Simulation summary

compound & space group & experimental value & theory & remark & formation energy [eV per atom] \\
\hline
Co4Si3Ge & R3 & - & vdW-DF-cx & - & -0.54 \\
TaV3Zr4C4N4 & P3m1 & - & DFT-PBE & doubtful: it includes the strain energy of another functional's geometry & -0.61 \\
WMo3C4 & Imm2 & - & MACE-MPA-0 (machine-learned potential) & - & -0.09 \\
Pa4S7O & P-43m & - & DFT (LDA) & doubtful: it includes the strain energy of another functional's geometry & -1.89 \\
Pd3Ir2PtGe3 & Pm & - & vdW-DF-C09 & - & -0.30 \\
Hf4Sn2SiGeO16 & P-4m2 & - & DFT-PBEsol & - & -2.64 \\
NaBiS2 & R-3m & - & WC & doubtful: it includes the strain energy of another functional's geometry & -0.78 \\
2H-WTe2 & - & WTe2 (Pmn21): formation enthalpy = -38 kJ/mol, or -0.131 eV/atom (single crystal, 298.15 K, fluorine combustion calorimetry) & PET-OMAD-S (machine-learned potential) & doubtful: it includes the strain energy of another functional's geometry & -0.05 \\
PbSiGe2 & P3m1 & - & DFT-PBE & - & 0.26 \\
Au5InSn6 & C2/m & - & DFT-PBE & - & -0.10 \\
Si7Ge2C2Sn3 & Cm & - & DFT-PBE & - & 0.32 \\
Pd6Te5Se & R32 & - & PET-OMat-S (machine-learned potential) & - & -0.35 \\